First-principles data

r2SCAN meta-GGA predicts that N trapped at a vacancy in Hf (P63/mmc) (N next to 5 Hf) has a minimum N-Hf distance of 2.16 Å, a N distance to the closest unrelaxed Hf site (occupied sites only) of 2.14 Å and an off-centre distance of N from the nearest Hf vacancy site of 2.3 Å.